| Crystal | Case | Method | Remark | ΔE_ads before reaction (negative if bound) [eV] |
|---|---|---|---|---|
| adsorbate-free Si(001)-(2×1) | reaction BH3(g) → BH2* + H* (dissociative adsorption) at facing atoms of two dimer rows (bare Si and bare Si), 2.36 nm² cell | r2SCAN+rVV10 | not checked against measurements | -1.35 |